Computed values

rhombohedral MoWO3 (R3c); DFT (LDA) (remark: doubtful: it includes the strain energy of another functional's geometry); energy relative to the composition-weighted average of Mo2O3 and W2O3 in their R-3c forms: -9.712 meV per atom
MoW3O6 (R3); vdW-DF2 (remark: doubtful: it includes the strain energy of another functional's geometry); energy relative to the composition-weighted average of Mo2O3 and W2O3 in their R-3c forms: -8.229 meV per atom